Task: estimate the rev-vdW-DF2 on r²SCAN+rVV10 geometries result for one Ar atom in a-Hf₂Si₂O₅N₂ (min.-energy site, 1 cell, d(center–nearest atom) = 2.68 Å in pristine glass, min. contact d(Ar···O) = 2.84 Å) (remark: not checked against measurements; a learned potential made the glass).
Answer: dissolution energy (referenced to the free gas, negative if favorable) 0.18 eV

Q: What does DD-PBE0 on HSE06 geometries give for a pair made of Ga at the Al position and an interstitial H atom in theta-Al₂O₃ (charge 0, spin 1/2, on the Al site with 4 O at a mean 1.77 Å, about C1 symmetry, nucleus: Al with 6 O at 1.82 to 2.02 Å, 4.32 Å from the atom with the most spin) (remark: this charge is never the stable one)?
A: The ²⁷Al quadrupolar coupling constant is -5.24 MHz and the N↑ − N↓ in the atom's Voronoi cell is 0.005 electrons.

Q: What does HSE06 ΔSCF give for an O atom (bonded to 2 Si at 1.63 to 1.64 Å with an angle of 152°; 1.6 Å from the defect's centre; 5.5 Å into the amorphous SiO2 from the other interface) at a Si dangling bond (backed by three O) (charge 0; spin moment 1 μB; 5.9 Å into the amorphous SiO2 from the interface) in a stack of nitrided SiO₂ layer on (001)-oriented Si (remark: atoms' shifts narrowly missed their lab check; one small model of the interface; the mean of any spin-split line)?
A: The O 1s chemical shift relative to the same atom in the absence of the defect is -0.13 eV.

Q: What does r²SCAN+rVV10//rev-vdW-DF2 give for the reaction MoH2(NH3)Cp2* → MoH2Cp2* + NH3* on Mo/N-terminated β-Mo2N(001) (remark: this method puts whole depositions too far uphill; an adsorbate's ring lies on the surface, and has nearly left its metal; the program warned about an electronic state)?
A: The ΔE_rxn (species adsorbed separately) is -0.66 eV.

Task: estimate the HSE06 result for Pt at the W position in tungsten oxide (WO₃) (P2₁/c) (remark: spin-orbit coupling matters here, and is left out; less sure for a partly filled d or f shell; the host's gap is unsure).
Answer: acceptor level (−1/0) above Ev 1.12 eV, acceptor level (−1/0) below Ec 2.05 eV, double acceptor level (−2/−1) above Ev 1.52 eV, double acceptor level (−2/−1) below Ec 1.64 eV, triple acceptor level (−3/−2) above Ev 2.76 eV and triple acceptor level (−3/−2) below Ec 0.40 eV

Q: What does rev-vdW-DF2 + harmonic transition-state theory give for inward diffusion of F at the Si-terminated IrSi(011) surface (axes b < a < c, the most weakly bound atom of an adsorbed layer of 5.1 F atoms/nm² (4 per cell), with the others left on the surface, from its most stable site on the surface to that up to 2.15 Å deep) (remark: not checked against measurements; a lower route may have been missed)?
A: The log₁₀(k/s⁻¹) at 200 °C is -45.7, the log₁₀(k/s⁻¹) at 300 °C is -35.6 and the log₁₀(k/s⁻¹) at 400 °C is -28.5.

Q: What does r2SCAN give for a pair made of Mg at the Sc position and an interstitial H atom in cubic Sc₂O₃ (Ia3̄) (charge 0, C1 symmetry, atom: the defect's H, with 1 O and 1 Mg as neighbours)?
A: The bond angle θ(O-H-Mg) is 85 deg, the H···O distance to the nearest acceptor that the O–H bond points toward is 1.61 Å, the donor–acceptor distance d(O···O) for the closest acceptor faced by O–H is 2.56 Å and the donor–hydrogen–acceptor angle for O–H and the nearest acceptor it faces (O) is 156 deg.

Task: estimate the transition-state theory with Eckart tunneling on PBE0-D3(BJ)//ωB97X-D3(BJ) result for the gas-phase formation of W(PH₂)Cl₄ and HCl from WCl₅ and PH₃ by protonolysis (remark: the same calculation in ωB97M-V missed its lab check on rates; strong spin-orbit coupling is left out).
Answer: log₁₀ of the rate coefficient in cm³ molecule⁻¹ s⁻¹ at 100 °C in the high-pressure limit -21.1, log₁₀ of the rate coefficient in cm³ molecule⁻¹ s⁻¹ at 200 °C in the high-pressure limit -19.5, log₁₀ of the rate coefficient in cm³ molecule⁻¹ s⁻¹ at 300 °C in the high-pressure limit -18.4 and log₁₀ of the rate coefficient in cm³ molecule⁻¹ s⁻¹ at 400 °C in the high-pressure limit -17.5

Task: estimate the r2SCAN result for V_O near the a-SiO₂/a-InGaZnO₄ interface (in the amorphous InGaZnO₄, 6.4 Å away from interface 1) (remark: one site in one model; one charge is only metastable; the defect moves or rebonds away from this site; a lower structure may be missing; the same calculation in HSE06 missed its lab check).
Answer: +2/+1 trap level above the valence band edge of amorphous InGaZnO₄ 3.12 eV

Q: What does r²SCAN+rVV10 give for the band of the N-C stretch of CH3 bonded to N (mixed with the N-C stretch of CH2 bonded to C and N; C-C stretch of CH3 bonded to C; one mode per cell) at the reacting site after the step N-Hf(NH2)(NEtMe)2* + NH3 → N-Hf(NH2)2(NEtMe)* + HNEtMe (earlier: Hf(NEtMe)4 binds at N-H and loses NEtMe as HNEtMe, then NH3 replaces the grafted group's NEtMe with NH2, releasing HNEtMe) on β-Si₃N₄(0001) with 6.0 NH₂/nm² and 6.0 NH/nm² (cell area 1.5 nm²) (remark: not checked against measurements; the product may have lower forms)?
A: The IR intensity per cell with the field normal to the surface is 1.6 km/mol.

Task: estimate the LDA result for zinc blende Al0.75Sc0.25N with C on 2.08% of the anion sites and O on 2.08% of the anion sites (stress-free, one quasi-random Al36Sc12CN46O cell) (remark: not checked against measurements).
Answer: ΔE relative to wurtzite 104.0 meV per formula unit

Q: What does BEEF-vdW on rev-vdW-DF2 geometries give for an ordered monolayer of the carboxylic acid C13H10O2 (R-COOH → RCOO* + H*, R = biphenyl-4-yl, H* on a surface anion) on unpassivated (110) face of rutile-structured SnO₂ (areal density 3.11 nm⁻², 2-molecule supercell) (remark: this kind of calculation missed its lab check; sensitive to the slab's thickness; such changes were mostly too negative)?
A: The change in work function after coating, taken as the vacuum-level step with band bending neglected is -2.05 eV.

Q: What does r²SCAN+rVV10 give for a short-circuited Ir(110)/ZrO₂(001)/Ir(110) capacitor with a monoclinic (P21/c) film (8 cation planes thick, clamped to the polar phase's lattice, twofold axis a along the polar phase's long axis, fcc Ir strained to fit the film, abrupt single-domain model, planes counted from an interface, mean of both sides) (remark: not checked against measurements)?
A: The electronic density of states D(EF) in cation layer 1 is 0.0655 per eV per cation, the electronic density of states D(EF) in cation layer 2 is 0.0034 per eV per cation, the electronic density of states D(EF) in cation layer 3 is 0.00019 per eV per cation and the electronic density of states D(EF) in cation layer 4 is 9.3e-06 per eV per cation.

Q: What does r²SCAN+rVV10 give for the etch step *GaF2 + *N + HF(g) + H2O(g) → *GaF2-F + *N-H + H2O(g), where F is shared with Ga (HF splitting its H-F bond over GaF2 and N, with H2O as the proton's relay) on 3/4-ML F-covered GaN(0001) (ML = one F per top Ga) (1.05 nm² surface cell) (remark: the polar slab has an unscreened field)?
A: The ΔZPE of co-adsorption of both reactants, pre-reaction is 0.21 eV.

Q: What does HSE06-D3(BJ)//r²SCAN+rVV10 with a CCSD(T) cluster correction give for the etch step (*O)3SiF + CF4(g) → (*O)2SiF2 + *OCF3 (CF4 breaking the Si-O back bond) on amorphous SiO2 with 4.1 OH per nm² (at the Si that starts bonded to F at 1.58, O at 1.60, O at 1.61 and O at 1.63 Å, whose 1.63 Å bond breaks, 1.45 nm² cell) (remark: r2SCAN+rVV10 missed its lab check on barriers; one patch of a glass that a learned potential made; one site of one small amorphous model; the reference surface relaxed to a lower form; the surface is metastable, as it has a lower form)?
A: The activation barrier relative to the adsorbed reactants is 3.32 eV, the saddle-point energy relative to the separated-reactant asymptote is 3.06 eV, the reverse barrier is 4.45 eV and the Ea,overall (largest value of later-state energy minus earlier-state energy) is 3.32 eV.

Task: estimate the B3LYP-D4/C-PCM result for the intermediate in the aqueous cleavage of the Si-O bond of Si(OH)3-OB(OH)2 (a cluster model of borosilicate glass) by water (helped by NH3) (3 further explicit waters, etchant at 1 mol/L, associative path; at this point: adduct).
Answer: internuclear distance of the scissile Si–O bond to the leaving group 1.812 Å

Q: What does PBEsol give for the band of the bend of NH bonded to three Al (the 4th highest in wavenumber of 4 such; 2 modes per cell) at the reacting site before the step N-H* + N-Hf(NH2)3* → (N)2Hf(NH2)2* + NH3 (earlier: HfCl4 binds at N-H and loses Cl as HCl, then NH3 replaces the grafted group's Cl with NH2, releasing HCl (three times)) on (NH₂ + H)/AlN(101̄0) at full coverage (one NH₂ atop each surface Al, one H atop each surface N) (cell area 0.9 nm²) (remark: not checked against measurements; another conformer than in r2SCAN+rVV10)?
A: The IR intensity per cell with the field normal to the surface is 1.3 km/mol.

Task: estimate the LDA + Kubo-Greenwood on PBEsol geometries result for disorder due to antisite defects in Sc-Al compound ScAl (Pm3̄m) (LRO parameter S = 0.75 (S = 1 ordered, S = 0 random), ferromagnetic starting moments, static lattice, direction-averaged) (remark: not checked against measurements; relaxed without spin).
Answer: residual electrical resistivity of the up-spin subband alone (initial moments taken as spin up) 310 μΩ-cm and ρ0↓ (↓ = spin antiparallel to the starting moments) 310 μΩ-cm

Task: estimate the r2SCAN result for interstitial B at the coincidence interface of tetragonal MoSi2(110) with TiN(001) (one impurity atom per 1.06 nm², near-coincidence match of 6:12 surface cells, in-plane rotation 1.7°, misfit accommodated by straining TiN 2.7% and -3.8%) (remark: not checked against measurements; an idealized interface, with no sites tried inside the TiN).
Answer: fracture-surface segregation energy of an interstitial solute relative to bulk MoSi₂, solute on the TiN side (negative if bound) -0.30 eV

Task: estimate the G0W0@ωB97X-D3(BJ)//ωB97X-D3(BJ) result for gaseous CoCp(CO)(NH3) (name: ammine(carbonyl)(cyclopentadienyl)cobalt) (remark: not checked against measurements; a ground state's spin is unsure).
Answer: binding energy of occupied level 1, counted from the highest, with levels of like energy grouped 6.3 eV, binding energy of occupied level 2, counted from the highest, with levels of like energy grouped 6.7 eV, binding energy of occupied level 3, counted from the highest, with levels of like energy grouped 6.9 eV, binding energy of occupied level 4, counted from the highest, with levels of like energy grouped 7.2 eV, binding energy of occupied level 5, counted from the highest, with levels of like energy grouped 7.6 eV and binding energy of occupied level 6, counted from the highest, with levels of like energy grouped 7.9 eV

Q: What does r²SCAN+rVV10 give for a Hf atom (bonded to 4 N, and to 2 Ru of the surface) of intact adsorbed Hf(NEt2)4 on Ru(0001) (clean surface) (θ = 0.63 nm⁻²)?
A: The smallest bond length d(Hf–N) is 2.13 Å, the maximum bond distance r_max(Hf–N) is 2.18 Å, the shortest Hf(adsorbate)–Ru(surface) bond length is 2.84 Å, the length of the longest bond from hafnium to surface ruthenium is 2.92 Å and the height above the topmost non-hydrogen atom of the adsorbate-free surface is 2.6 Å.

Q: What does LAK give for interstitial H in a stack of amorphous Ta2O5 between TiN(001) electrodes with 5.2 more O per nm² (3.3 Å inside the electrode from interface 1, 8.6×10¹³ per cm²) (remark: one site in one model)?
A: The Bader effective charge of the H atom (negative = electrons gained) is -0.42 e.

Task: estimate the r²SCAN on HSE06 geometries result for Au at the Si position in zinc-blende Si₀.₅Ge₀.₅ (ordered alloy phase, net charge 0, electron spin 1/2, defect symmetry ≈ Cs) (remark: not the lowest state that a search found; the ground state is unsure; sensitive to the k-mesh).
Answer: total net spin on gold atoms 0.16 electrons, total net spin on germanium atoms 0.56 electrons and total net spin on silicon atoms 0.28 electrons

Task: estimate the r²SCAN ΔSCF on r²SCAN+rVV10 geometries result for an F atom (in F5Ta; bonded to Ta; F-Ta 1.83 Å) of reacted TaF5 (turned into ClF5Ta (with Cl from the slab, on Si)) on Cl-terminated Si(100)-(2×1) (one Cl per dimer atom) (θ = 0.85 nm⁻²) (remark: its lab check passed, but had no case like this; other products may be lower).
Answer: F 1s core-level binding energy (CLBE, from the surface's pre-adsorption vacuum level, aligned to one measured peak) 691.88 eV